DFT results

Calculations on tetragonal BiCsO6RaTe [P4/nmm] with r2SCAN yield a density of 8.10 g/cm³ and a cohesive energy of 4.13 eV/atom.
Calculations on rhombohedral BaO11P2ReTa [R3] with r2SCAN yield a formation energy of -2.59 eV/atom.